r²SCAN gives O vacancy near the amorphous HfO2/amorphous SiO2 interface (at a depth of 0.8 Å in amorphous SiO2 from interface 1) (remark: one site in one model; a metastable level in HSE06; a nearby site is lower; a lower state of another sort isn't counted; the same calculation in HSE06 missed its lab check) a defect level (+2/+1) above EV of a-HfO2 of 1.64 eV.